monoclinic SrCdP$_{2}$O$_{7}$ (P2$_{1}$/c)
functional: HSE06
theoretical minimum direct energy gap: 5.68 eV
theoretical E$_{g}$^SOC: 5.68 eV